Relaxed structures from a DFT study of an ordered monolayer of the phosphonic acid C12H27O3P (R-PO(OH)2 → RPO3H* + H*, R = dodecyl, H* on a surface anion) on bare hexagonal La2O3(0001)

They can include metastable forms, forms that only their symmetry keeps from distorting, and reference structures, such as a clean host or a free molecule. Many lattices were held, and may come from another functional. Learned potentials proposed many of the starting structures, and made any amorphous part.

A slab (24 C, 54 H, 12 La, 24 O and 2 P atoms), relaxed in rev-vdW-DF2 with the first 15 atoms held:
116
Lattice="-5.893 -3.4023 0 0 -6.8046 0 0 0 48" pbc="T T F"
O -1.966 -5.671 1
O -3.93 -2.269 1
O -0.001 -2.269 1
La -3.93 -4.537 1.603
La -0.001 -4.537 1.603
La -1.965 -1.135 1.603
O -3.931 -6.804 3.106
O -0.002 -6.804 3.106
O -1.966 -3.402 3.106
La -1.969 -5.674 4.585
La -3.933 -2.271 4.585
La -0.005 -2.271 4.585
O -3.933 -4.539 5.241
O -0.004 -4.539 5.241
O -1.968 -1.137 5.241
O -1.915 -5.666 7.007
O -3.932 -9.063 7.051
O -0.052 -2.292 7.058
La -5.879 -7.921 7.711
La -2.004 -7.889 7.704
La -3.949 -4.615 7.688
O -3.745 -6.767 9.136
O -5.667 -3.29 9.084
O -2.259 -3.673 9.212
H -1.711 -2.984 9.691
H -0.277 -0.546 9.671
O -1.526 -1.371 10.374
La -3.968 -8.831 10.664
La -2.073 -5.733 10.947
O -0.155 -4.486 10.942
O -4.161 -4.335 11.564
La -0.122 -2.455 12.055
H -3.729 -4.116 12.432
O -3.689 -6.936 12.473
O -2.847 -2.398 12.883
O -1.262 -7.311 13.133
O -1.977 -4.766 13.319
P -2.729 -7.764 13.401
H -0.401 -6.435 14.09
O -0.241 -3.165 14.346
P -1.055 -4.45 14.487
O -0.011 -5.662 14.626
C -3.181 -7.595 15.138
H -3.719 -6.635 15.233
H -3.948 -8.373 15.297
H -1.324 -6.9 16.04
H -1.449 -1.823 15.958
C -1.915 -4.365 16.082
H -2.582 -3.488 16.062
C -2.041 -7.722 16.156
H -2.564 -5.244 16.198
H -0.185 -5.137 17.114
H -0.259 -3.382 17.072
C -0.882 -4.285 17.215
C -2.562 -7.726 17.596
H -3.213 -8.609 17.761
H -3.22 -6.848 17.757
H -0.785 -6.83 18.431
H -0.766 -1.774 18.447
C -1.45 -4.288 18.634
C -1.424 -0.905 18.618
H -2.088 -5.175 18.784
H -2.109 -3.419 18.79
H -5.553 -8.562 19.472
H -5.557 -6.806 19.47
C -0.313 -4.282 19.657
C -1.878 -7.7 20.079
H -2.525 -6.82 20.265
H -2.52 -1.777 20.279
H -0.062 -6.812 20.843
H -0.054 -1.757 20.854
C -0.746 -4.283 21.121
C -0.698 -0.884 21.054
H -1.381 -5.162 21.324
H -1.385 -3.407 21.324
H -4.801 -6.804 21.848
H -4.801 -8.561 21.853
C -5.44 -7.682 22.07
C -1.088 -0.878 22.533
H -1.726 -6.803 22.749
H -1.723 -1.758 22.756
H -5.129 -5.149 23.229
H -5.133 -3.399 23.224
C -5.762 -4.275 23.457
C -5.808 -7.677 23.553
H -0.545 -5.151 23.781
H -0.547 -3.398 23.775
H -3.95 -8.552 24.238
H -3.952 -6.794 24.234
C -4.584 -7.673 24.47
C -0.204 -0.87 24.948
H -0.834 -6.796 25.189
H -0.831 -1.75 25.192
H -4.224 -5.144 25.585
H -4.227 -3.392 25.583
C -4.85 -4.269 25.832
C -4.929 -7.671 25.959
H -5.557 -8.548 26.191
H -5.559 -6.795 26.187
H -3.065 -8.544 26.63
H -3.068 -6.789 26.627
C -3.698 -7.667 26.867
C -5.146 -4.267 27.331
H -5.767 -5.146 27.584
H -5.77 -3.389 27.583
H -3.254 -5.146 27.963
H -3.257 -3.382 27.963
C -3.874 -4.265 28.179
C -4.029 -7.665 28.363
H -4.653 -8.543 28.6
H -4.654 -6.788 28.599
H -2.158 -6.778 29.063
H -2.159 -1.748 29.065
C -2.786 -7.665 29.252
H -4.095 -4.265 29.259
H -3.053 -7.664 30.32

A slab (24 C, 54 H, 12 La, 24 O and 2 P atoms), relaxed in rev-vdW-DF2 with the first 15 atoms held:
116
Lattice="-5.893 -3.4023 0 0 -6.8046 0 0 0 48" pbc="T T F"
O -1.966 -5.671 1
O -3.93 -2.269 1
O -0.001 -2.269 1
La -3.93 -4.537 1.603
La -0.001 -4.537 1.603
La -1.965 -1.135 1.603
O -3.931 -6.804 3.106
O -0.002 -6.804 3.106
O -1.966 -3.402 3.106
La -1.969 -5.674 4.585
La -3.933 -2.271 4.585
La -0.005 -2.271 4.585
O -3.933 -4.539 5.241
O -0.004 -4.539 5.241
O -1.968 -1.137 5.241
O -1.952 -5.657 7.002
O -3.897 -2.259 7.029
O -0.043 -2.301 7.076
La -5.887 -7.977 7.695
La -1.979 -7.872 7.694
La -3.988 -4.577 7.712
O -5.672 -10.024 9.086
O -3.671 -6.85 9.247
O -2.259 -3.717 9.281
H -1.655 -3.055 9.721
H -0.55 -0.903 9.899
O -1.302 -1.453 10.366
La -4.063 -8.933 10.623
La -2.087 -5.767 10.974
O -0.177 -4.554 11.121
O -4.147 -4.415 11.628
La -0.029 -2.567 12.231
O -3.657 -7.076 12.487
H -3.682 -4.162 12.472
O -2.701 -2.504 12.76
O -1.216 -7.387 13.159
P -2.668 -7.903 13.379
O -2.118 -4.918 13.489
H -0.449 -6.536 14.175
O -0.349 -3.299 14.48
P -1.167 -4.587 14.625
O -0.1 -5.779 14.764
C -3.191 -7.822 15.105
H -3.937 -8.628 15.208
H -3.775 -6.888 15.193
H -1.42 -7.066 16.126
H -1.49 -1.995 16.052
C -2.118 -7.91 16.199
C -2.033 -4.523 16.213
H -2.703 -3.648 16.199
H -2.685 -5.405 16.292
H -0.349 -5.327 17.299
H -0.401 -3.57 17.272
C -1.04 -4.467 17.378
C -2.745 -7.92 17.599
H -3.421 -7.048 17.71
H -3.399 -2.003 17.713
H -1.045 -7.014 18.576
H -1.019 -1.958 18.594
C -1.693 -1.093 18.71
C -1.684 -4.475 18.763
H -2.336 -5.359 18.868
H -2.349 -3.604 18.881
H -5.854 -8.761 19.719
H -5.85 -7.003 19.724
C -0.621 -4.479 19.859
C -2.267 -7.891 20.129
H -2.927 -7.01 20.262
H -2.925 -1.967 20.272
H -0.522 -7.009 21.05
H -0.518 -1.954 21.055
C -1.176 -1.08 21.202
C -1.167 -4.481 21.284
H -1.82 -5.358 21.432
H -1.818 -3.604 21.437
H -5.289 -8.767 22.157
H -5.286 -7.009 22.158
C -0.049 -4.485 22.325
C -1.691 -1.078 22.644
H -2.341 -7.001 22.809
H -2.345 -1.957 22.81
H -5.8 -5.359 23.489
H -5.797 -3.609 23.491
C -0.554 -1.081 23.668
C -0.537 -4.484 23.772
H -1.186 -5.36 23.946
H -1.184 -3.608 23.946
H -4.632 -8.766 24.595
H -4.632 -7.008 24.596
C -5.282 -7.887 24.781
C -1.008 -1.083 25.128
H -1.653 -7.007 25.321
H -1.653 -1.963 25.319
H -5.084 -5.361 25.906
H -5.083 -3.611 25.907
C -5.725 -4.486 26.107
C -5.737 -7.889 26.24
H -0.488 -5.363 26.424
H -0.489 -3.611 26.425
H -3.925 -8.766 27.034
H -3.926 -7.011 27.034
C -4.572 -7.889 27.23
C -0.238 -1.084 27.58
H -0.876 -7.01 27.788
H -0.877 -1.963 27.788
H -4.288 -5.367 28.341
H -4.29 -3.605 28.345
C -4.921 -4.487 28.516
C -4.999 -7.889 28.7
H -5.639 -8.766 28.897
H -5.637 -7.012 28.898
H -3.174 -7.004 29.511
H -3.175 -1.974 29.509
H -5.217 -4.49 29.577
C -3.811 -7.891 29.663
H -4.139 -7.892 30.714

A slab (24 C, 54 H, 12 La, 24 O and 2 P atoms), relaxed in rev-vdW-DF2 with the first 15 atoms held:
116
Lattice="-5.893 -3.4023 0 0 -6.8046 0 0 0 48" pbc="T T F"
O -1.966 -5.671 1
O -3.93 -2.269 1
O -0.001 -2.269 1
La -3.93 -4.537 1.603
La -0.001 -4.537 1.603
La -1.965 -1.135 1.603
O -3.931 -6.804 3.106
O -0.002 -6.804 3.106
O -1.966 -3.402 3.106
La -1.969 -5.674 4.585
La -3.933 -2.271 4.585
La -0.005 -2.271 4.585
O -3.933 -4.539 5.241
O -0.004 -4.539 5.241
O -1.968 -1.137 5.241
O -1.929 -5.687 6.992
O -0.072 -2.287 7.048
O -3.912 -9.062 7.088
La -1.976 -7.88 7.705
La -3.944 -4.62 7.693
La -0.008 -4.505 7.711
O -5.702 -10.046 9.043
O -3.861 -6.831 9.137
O -2.37 -3.885 9.402
H -0.291 -0.398 9.732
La -3.768 -8.973 10.465
O -1.585 -1.164 10.507
La -2.318 -5.66 10.926
O -0.006 -4.652 11.32
O -4.465 -4.243 11.553
H -5.744 -8.424 12.221
La -0.404 -2.274 12.221
H -3.989 -4.089 12.406
O -3.437 -8.774 12.944
O -2.05 -4.226 12.915
O -4.013 -6.356 13.068
O -1.595 -7.08 13.213
P -3.077 -7.448 13.631
H -1.079 -6.097 14.249
P -1.763 -4.049 14.424
O -0.931 -2.79 14.62
O -0.913 -5.307 14.891
H -3.864 -4.959 14.948
H -3.903 -3.204 14.928
C -3.332 -4.064 15.315
C -3.036 -7.491 15.45
H -2.473 -6.594 15.747
H -2.373 -1.53 15.7
H -5.012 -6.719 15.837
H -4.915 -8.448 15.9
C -4.368 -7.542 16.183
C -3.311 -4.058 16.847
H -5.244 -5.01 16.986
H -5.318 -3.263 16.963
H -2.729 -4.918 17.224
H -2.79 -3.158 17.22
C -4.747 -4.109 17.385
C -4.271 -7.486 17.711
H -0.315 -4.999 17.933
H -0.355 -3.251 17.904
H -3.733 -6.577 18.034
H -3.678 -8.334 18.097
C -5.678 -7.509 18.312
H -0.978 -6.651 18.917
C -4.876 -4.088 18.908
H -0.945 -1.598 18.944
H -4.337 -4.949 19.343
H -4.373 -3.192 19.314
C -0.446 -0.707 19.364
C -5.762 -7.487 19.838
H -1.828 -4.991 19.916
H -1.856 -3.239 19.898
H -5.244 -6.595 20.233
H -5.215 -8.35 20.258
C -1.318 -4.102 20.33
H -2.628 -6.637 20.862
H -2.609 -1.585 20.878
C -0.638 -0.687 20.881
C -2.108 -7.504 21.308
H -0.139 -6.601 21.304
H -0.116 -1.551 21.33
H -3.448 -4.983 21.871
C -1.479 -4.089 21.85
H -3.465 -3.231 21.859
H -0.953 -4.957 22.286
C -2.942 -4.099 22.298
H -0.971 -3.202 22.268
H -4.283 -8.381 22.818
C -2.309 -7.493 22.825
H -4.293 -6.628 22.81
C -3.778 -7.5 23.253
H -1.805 -6.61 23.256
H -1.793 -1.559 23.269
H -5.109 -4.976 23.811
C -3.134 -4.091 23.816
H -5.116 -3.223 23.804
C -4.603 -4.096 24.245
H -2.628 -3.209 24.247
H -2.619 -4.963 24.258
H -0.064 -4.973 24.734
H -0.07 -3.223 24.729
C -3.985 -7.494 24.77
H -3.476 -8.367 25.215
C -5.46 -7.498 25.181
H -3.483 -6.614 25.207
H -0.91 -6.612 25.804
C -4.802 -4.091 25.762
H -0.905 -1.579 25.81
H -4.287 -4.965 26.197
H -4.291 -3.212 26.191
C -0.377 -0.691 26.19
C -5.689 -7.494 26.692
H -0.871 -4.094 26.935
H -5.239 -8.378 27.17
H -5.244 -6.605 27.165
H -0.48 -0.688 27.287

A slab (24 C, 54 H, 16 La, 30 O and 2 P atoms), relaxed in rev-vdW-DF2 with the first 20 atoms held:
126
Lattice="-7.8573 0 0 0 -6.8046 0 0 0 48" pbc="T T F"
O -5.894 -5.671 1
O -1.966 -5.671 1
O -3.93 -2.268 1
O -0.001 -2.268 1
La -3.93 -4.537 1.603
La -0.001 -4.537 1.603
La -5.894 -1.135 1.603
La -1.965 -1.135 1.603
O -5.895 -3.402 3.106
O -1.966 -3.402 3.106
O -3.931 0 3.106
O -0.002 0 3.106
La -5.898 -5.674 4.585
La -1.969 -5.674 4.585
La -3.933 -2.271 4.585
La -0.005 -2.271 4.585
O -3.933 -4.539 5.241
O -0.004 -4.539 5.241
O -5.897 -1.137 5.241
O -1.969 -1.137 5.241
O -7.828 -2.322 6.993
O -3.977 -2.311 7.013
O -5.901 -5.649 7.105
O -1.965 -5.586 7.083
La -7.853 -4.53 7.721
La -1.947 -1.168 7.671
La -5.909 -1.143 7.69
La -3.943 -4.512 7.756
O -5.872 -3.158 9.079
O -3.656 -0.173 9.083
O -0.361 -0.244 9.215
O -1.979 -3.144 9.328
H -4.405 -6.679 9.667
H -6.232 -3.842 9.729
H -6.804 -0.131 9.932
O -5.938 -0.486 10.362
La -1.804 -5.473 10.643
O -4.137 -4.697 10.637
O -7.481 -4.535 10.639
La -3.923 -2.348 10.853
La -0.158 -2.186 10.879
O -2.1 -0.882 11.508
La -5.743 -5.436 12.083
O -2.091 -3.388 12.299
O -6.105 -2.939 12.487
H -2.143 -0.637 12.465
O -4.645 -0.923 12.872
O -7.177 -0.723 12.937
O -1.775 -5.683 13.165
P -5.964 -1.612 13.303
P -2.472 -4.352 13.496
O -3.998 -4.456 13.639
H -1.25 -1.59 14.552
H -2.971 -1.821 14.835
C -1.788 -3.648 15.021
H -0.717 -3.923 15.068
C -5.927 -1.789 15.101
H -4.913 -6.683 15.193
C -1.972 -2.132 15.19
H -6.682 -6.582 15.264
H -5.071 -2.425 15.386
H -6.855 -2.279 15.446
C -5.81 -0.35 15.637
H -2.285 -4.191 15.844
H -0.997 -6.529 16.317
H -2.756 -6.584 16.43
C -1.798 -1.707 16.652
H -4.801 -5.036 16.94
C -1.831 -0.196 16.874
H -6.563 -4.977 17.004
H -0.842 -2.112 17.045
C -5.744 -0.163 17.15
H -2.592 -2.185 17.262
C -5.679 -5.47 17.46
H -4.858 -0.68 17.566
H -6.63 -0.614 17.637
H -0.862 -4.665 18.094
H -2.628 -4.652 18.16
C -1.753 -6.622 18.355
C -1.73 -5.115 18.614
H -4.696 -3.173 18.638
H -6.462 -3.131 18.673
H -0.85 -0.277 18.805
C -5.622 -5.106 18.939
H -2.613 -0.267 18.891
C -5.579 -3.594 19.159
H -4.734 -5.575 19.407
H -6.502 -5.53 19.461
H -0.752 -2.809 19.836
H -2.518 -2.768 19.871
C -1.677 -4.748 20.097
C -1.636 -3.241 20.346
H -4.624 -1.253 20.339
H -6.39 -1.22 20.357
H -2.555 -5.183 20.615
H -0.79 -5.223 20.563
C -5.542 -3.192 20.631
C -5.51 -1.68 20.849
H -4.659 -3.652 21.115
H -6.425 -3.617 21.147
H -2.446 -0.885 21.584
H -0.68 -0.921 21.562
C -1.6 -2.863 21.827
H -6.357 -6.126 22.066
H -4.591 -6.138 22.063
C -1.566 -1.354 22.068
H -2.484 -3.294 22.338
H -0.718 -3.331 22.307
C -5.489 -1.287 22.325
C -5.477 -6.583 22.561
H -6.37 -1.727 22.831
H -4.604 -1.741 22.812
H -2.408 -5.785 23.327
H -0.633 -5.808 23.293
C -1.541 -0.97 23.548
C -1.518 -6.263 23.768
H -6.36 -4.22 23.82
H -4.583 -4.221 23.808
C -5.472 -6.201 24.041
H -0.659 -1.433 24.028
H -2.424 -1.408 24.051
C -5.469 -4.69 24.269
H -6.355 -6.65 24.533
H -4.589 -6.654 24.529
H -1.493 -6.004 24.839
H -5.461 -4.439 25.341

A slab (24 C, 54 H, 16 La, 30 O and 2 P atoms), relaxed in rev-vdW-DF2 with the first 20 atoms held:
126
Lattice="-7.8573 0 0 0 -6.8046 0 0 0 48" pbc="T T F"
O -5.894 -5.671 1
O -1.966 -5.671 1
O -3.93 -2.268 1
O -0.001 -2.268 1
La -3.93 -4.537 1.603
La -0.001 -4.537 1.603
La -5.894 -1.135 1.603
La -1.965 -1.135 1.603
O -5.895 -3.402 3.106
O -1.966 -3.402 3.106
O -3.931 0 3.106
O -0.002 0 3.106
La -5.898 -5.674 4.585
La -1.969 -5.674 4.585
La -3.933 -2.271 4.585
La -0.005 -2.271 4.585
O -3.933 -4.539 5.241
O -0.004 -4.539 5.241
O -5.897 -1.137 5.241
O -1.969 -1.137 5.241
O -4.006 -2.249 6.999
O -5.913 -5.686 7.085
O -1.92 -5.629 7.065
O -7.825 -2.332 7.089
La -7.828 -4.559 7.711
La -3.921 -4.5 7.665
La -1.996 -1.188 7.683
La -5.918 -1.135 7.813
O -3.673 -6.73 9.08
O -5.585 -3.318 9.095
O -2.224 -3.265 9.339
O -0.547 -0.346 9.355
H -4.442 -6.803 9.725
H -6.2 -3.877 9.683
O -7.497 -4.501 10.352
O -5.802 -0.813 10.43
La -1.835 -5.516 10.543
La -0.15 -2.159 10.873
La -3.99 -2.384 10.99
O -4.133 -4.843 11.295
O -2.154 -0.834 11.617
La -6.241 -5.811 11.926
H -3.772 -4.94 12.26
O -1.845 -3.391 12.335
H -2.264 -0.733 12.588
O -5.952 -3.271 12.75
O -0.564 -5.404 13.021
O -7.216 -1.117 13.012
O -4.689 -1.095 13.017
P -1.713 -4.464 13.48
P -5.94 -1.891 13.46
O -3.046 -5.203 13.61
H -1.1 -1.578 14.618
H -2.776 -2.089 14.831
C -1.309 -3.69 15.067
H -4.914 -6.742 15.207
H -0.223 -3.794 15.232
C -1.753 -2.228 15.227
H -6.69 -6.666 15.254
C -5.891 -1.871 15.269
H -5.001 -2.435 15.604
H -6.782 -2.354 15.698
C -5.809 -0.386 15.677
H -1.806 -4.326 15.82
H -2.731 -6.703 16.398
H -0.969 -6.593 16.382
C -1.707 -1.791 16.696
H -4.811 -4.991 16.921
H -6.577 -4.926 16.949
C -1.818 -0.28 16.898
H -0.761 -2.141 17.156
C -5.766 -0.109 17.177
H -2.513 -2.305 17.258
C -5.703 -5.406 17.434
H -4.886 -0.606 17.63
H -6.657 -0.537 17.675
H -2.671 -4.712 18.137
H -0.903 -4.745 18.123
C -1.819 -6.689 18.376
C -1.792 -5.18 18.621
H -4.731 -3.087 18.609
H -6.499 -3.034 18.628
C -5.673 -5.015 18.908
H -2.708 -0.321 18.873
H -0.943 -0.345 18.876
C -5.623 -3.502 19.121
H -4.798 -5.485 19.398
H -6.565 -5.428 19.418
H -0.817 -2.877 19.843
H -2.583 -2.812 19.867
C -1.769 -4.804 20.102
C -1.71 -3.296 20.348
H -4.649 -1.174 20.327
H -6.415 -1.115 20.33
H -0.901 -5.29 20.59
H -2.666 -5.223 20.602
C -5.597 -3.103 20.595
C -5.546 -1.593 20.825
H -4.724 -3.577 21.086
H -6.49 -3.52 21.101
H -0.738 -0.985 21.574
H -2.503 -0.933 21.588
C -1.677 -2.919 21.829
H -4.601 -6.075 22.057
H -6.366 -6.034 22.055
C -1.63 -1.412 22.074
H -0.8 -3.396 22.31
H -2.565 -3.345 22.336
C -5.531 -1.211 22.305
C -5.495 -6.508 22.55
H -4.658 -1.683 22.796
H -6.424 -1.639 22.801
H -0.664 -5.887 23.321
H -2.439 -5.835 23.332
C -1.608 -1.035 23.556
C -1.563 -6.329 23.783
H -4.588 -4.155 23.802
H -6.364 -4.145 23.808
C -5.488 -6.13 24.032
H -0.734 -1.513 24.04
H -2.5 -1.463 24.052
C -5.477 -4.619 24.26
H -6.373 -6.576 24.524
H -4.606 -6.588 24.519
H -1.549 -6.074 24.855
H -5.472 -4.366 25.332

A slab (24 C, 54 H, 20 La, 36 O and 2 P atoms), relaxed in rev-vdW-DF2 with the first 25 atoms held:
136
Lattice="-9.8216 3.4023 0 0 -6.8046 0 0 0 48" pbc="T T F"
O -1.966 -5.671 1
O -7.859 -2.269 1
O -3.93 -2.269 1
O -0.001 -2.269 1
O -5.894 1.134 1
La -3.93 -4.537 1.603
La -0.001 -4.537 1.603
La -5.894 -1.135 1.603
La -1.965 -1.135 1.603
La -7.858 2.267 1.603
O -5.895 -3.402 3.106
O -1.966 -3.402 3.106
O -7.859 0 3.106
O -3.931 0 3.106
O -0.002 0 3.106
La -1.969 -5.674 4.585
La -7.862 -2.271 4.585
La -3.933 -2.271 4.585
La -0.005 -2.271 4.585
La -5.898 1.131 4.585
O -3.933 -4.539 5.241
O -0.004 -4.539 5.241
O -5.897 -1.137 5.241
O -1.968 -1.137 5.241
O -7.861 2.265 5.241
O -5.878 1.09 6.976
O -1.913 -5.7 7.074
O -0.094 -2.335 7.078
O -7.841 -2.187 7.061
O -3.963 -2.208 7.13
La -7.846 2.266 7.632
La -3.906 -4.556 7.704
La -5.91 -1.081 7.736
La -9.802 -1.164 7.772
La -1.972 -1.119 7.758
O -9.647 3.151 8.96
O -5.86 -3.778 9.141
O -4.102 0.329 9.323
O -7.922 0.533 9.292
O -2.301 -3.581 9.386
H -6.129 -2.97 9.697
H -9.657 -2.937 9.671
O -6.186 -1.531 10.394
O -9.714 -1.503 10.452
O -1.873 -0.967 10.532
La -0.051 -2.378 10.627
La -6.001 0.951 10.653
La -3.809 -2.185 10.835
La -2.231 -5.559 11.012
O -4.352 -4.388 11.711
O -8.007 2.401 11.79
La -7.921 -1.956 11.878
O -1.82 -3.271 12.36
O -4.043 -0.323 12.444
H -4.592 -4.098 12.618
H -7.992 1.891 12.632
O -9.202 0.01 12.914
O -6.501 -0.006 12.95
O -0.834 -5.455 13.2
O -5.473 -2.291 13.201
P -0.785 -3.92 13.332
P -5.216 -0.779 13.369
H -1.183 -1.302 14.32
H -4.22 -5.151 14.545
C -1.17 -3.387 15.004
C -4.784 -0.378 15.072
H -8.636 1.592 15.106
H -2.219 -3.691 15.155
H -9.397 -2.835 15.198
C -0.985 -1.876 15.246
H -3.796 -0.842 15.245
C -4.73 1.125 15.373
H -5.758 1.531 15.413
H -0.561 -3.981 15.707
H -5.504 -0.891 15.735
C -9.433 1.896 15.812
H -1.749 -1.541 15.971
C -9.33 -3.417 16.136
H -3.915 -3.264 16.221
H -7.171 -3.277 16.341
H -7.927 -0.923 16.406
H -2.919 -5.68 16.535
H -0.399 -6.527 16.729
C -3.979 -5.385 16.673
H -9.262 1.311 16.738
C -8.08 -3.029 16.925
C -4.044 -3.918 17.106
C -8.056 -1.547 17.314
H -5.056 -3.69 17.49
H -4.367 0.777 17.486
H -2.988 -1.461 17.647
H -9.046 -1.272 17.733
H -1.991 -3.837 17.754
H -8.031 -3.643 17.846
H -5.98 -1.448 17.94
H -6.776 0.919 17.92
C -2.988 -3.565 18.154
C -6.981 -1.199 18.344
C -2.971 -2.09 18.557
C -6.998 0.266 18.787
H -1.673 0.365 18.808
H -0.834 -2.009 18.855
H -3.129 -4.195 19.054
H -3.898 -1.843 19.108
H -8.023 0.536 19.113
H -7.116 -1.847 19.231
C -1.753 -1.715 19.401
H -5.742 -4.132 19.532
H -4.992 0.276 19.599
C -1.674 -0.227 19.743
C -6.013 0.559 19.921
H -0.287 -4.585 20.013
H -9.351 3.237 20.028
H -1.754 -2.309 20.335
H -2.588 0.071 20.293
C -6.001 2.016 20.384
C -0.444 0.133 20.578
H -7.02 2.315 20.699
H -6.248 -0.096 20.782
C -0.354 -5.189 20.94
H -4.688 -2.416 21.13
H -4.01 -4.863 21.222
H -8.053 -1.761 21.338
H -8.833 0.655 21.341
H -1.292 -4.875 21.439
C -5.021 -4.535 21.532
H -0.45 -0.467 21.508
C -8.988 -1.462 21.847
C -4.972 -3.071 21.97
C -8.913 0.015 22.235
H -5.956 -2.734 22.334
H -5.298 1.631 22.391
H -4.241 -2.912 22.779
H -9.05 -2.084 22.759
H -9.818 0.325 22.783
H -8.043 0.226 22.877

A slab (24 C, 54 H, 20 La, 36 O and 2 P atoms), relaxed in rev-vdW-DF2 with the first 25 atoms held:
136
Lattice="-9.8216 3.4023 0 0 -6.8046 0 0 0 48" pbc="T T F"
O -1.966 -5.671 1
O -7.859 -2.269 1
O -3.93 -2.269 1
O -0.001 -2.269 1
O -5.894 1.134 1
La -3.93 -4.537 1.603
La -0.001 -4.537 1.603
La -5.894 -1.135 1.603
La -1.965 -1.135 1.603
La -7.858 2.267 1.603
O -5.895 -3.402 3.106
O -1.966 -3.402 3.106
O -7.859 0 3.106
O -3.931 0 3.106
O -0.002 0 3.106
La -1.969 -5.674 4.585
La -7.862 -2.271 4.585
La -3.933 -2.271 4.585
La -0.005 -2.271 4.585
La -5.898 1.131 4.585
O -3.933 -4.539 5.241
O -0.004 -4.539 5.241
O -5.897 -1.137 5.241
O -1.968 -1.137 5.241
O -7.861 2.265 5.241
O -7.88 -2.311 6.977
O -2.023 -5.695 7.077
O -3.84 -2.341 7.073
O -9.796 1.199 7.131
O -5.915 1.213 7.058
La -5.906 -1.143 7.627
La -0.033 -4.55 7.707
La -7.847 2.32 7.73
La -3.96 -4.571 7.777
La -1.969 -1.115 7.759
O -4.124 -0.258 8.956
O -7.877 -0.374 9.121
O -9.643 -3.054 9.326
O -5.809 -2.891 9.295
O -1.634 -3.545 9.396
H -7.629 0.435 9.683
H -4.057 0.444 9.679
O -7.573 1.877 10.379
O -3.99 -4.943 10.485
O -2.071 -0.912 10.52
La -7.746 -2.432 10.635
La -3.864 -2.376 10.628
La -0.135 -2.141 10.831
La -1.671 -5.529 11.059
O -9.363 -0.927 11.702
O -5.727 -1 11.795
La -5.849 1.451 11.842
O -2.092 -3.125 12.369
O -9.675 3.142 12.403
H -5.79 -1.509 12.635
H -9.113 -0.631 12.606
O -4.512 -3.507 12.872
O -7.22 -3.37 12.92
O -8.285 1.175 13.23
O -2.798 -5.33 13.389
P -3.067 -3.819 13.374
P -8.519 2.692 13.356
H -3.423 -1.053 14.154
H -9.509 -1.607 14.412
H -4.795 -1.959 14.823
C -8.967 -3.615 15.029
C -2.918 -3 14.986
C -3.735 -1.698 14.998
H -1.846 -2.811 15.169
C -8.955 -2.095 15.235
H -7.915 -1.724 15.181
H -0.16 -0.617 15.205
H -4.483 0.881 15.387
H -8.286 2.686 15.738
H -3.27 -3.695 15.769
H -9.721 0.393 15.966
H -5.668 -0.143 16.225
C -3.634 -0.884 16.287
C -4.64 0.269 16.297
H -2.61 -0.479 16.398
H -0.855 -5.354 16.518
H -5.501 -3.915 16.641
C -9.601 -1.685 16.558
C -9.463 -0.195 16.868
H -8.401 0.04 17.08
H -3.809 -1.538 17.164
H -9.17 -2.274 17.388
H -0.69 -1.085 17.475
C -4.537 1.16 17.532
H -3.519 -5.208 17.582
C -5.57 -4.517 17.57
H -6.589 1.851 17.571
H -1.57 -3.422 17.82
H -6.37 -1.859 17.947
C -0.515 -3.163 18.044
C -0.434 -1.674 18.374
H -4.641 0.541 18.445
H -9.21 1.997 18.625
C -5.401 -3.607 18.785
H -4.379 -3.178 18.775
H -1.608 -6.011 18.922
H -0.245 -3.753 18.939
H -7.443 -2.895 18.899
C -6.42 -2.472 18.869
H -2.395 -1.567 19.27
H -7.208 0.169 19.303
C -1.358 -1.267 19.521
H -5.459 -4.218 19.707
C -1.336 0.228 19.833
H -5.177 -1.157 20.047
H -0.302 -6.267 20.086
C -6.2 -1.58 20.091
C -7.208 -0.44 20.229
H -2.586 -4.137 20.337
H -8.23 -0.859 20.318
H -1.092 -1.84 20.43
H -3.303 0.287 20.726
H -7.923 2.249 20.671
H -6.227 -2.203 21.006
C -2.276 0.623 20.972
C -2.298 -4.68 21.257
H -5.894 0.865 21.332
C -6.92 0.464 21.428
H -1.272 -4.339 21.503
C -7.911 1.618 21.576
H -8.937 1.243 21.73
H -3.565 -2.223 21.774
H -1.992 0.077 21.892
H -4.268 -4.626 22.138
C -3.246 -4.29 22.391
H -6.919 -0.146 22.351
H -7.658 2.264 22.431
C -3.259 -2.787 22.669
H -2.257 -2.429 22.959
H -2.964 -4.84 23.308
H -3.955 -2.528 23.482
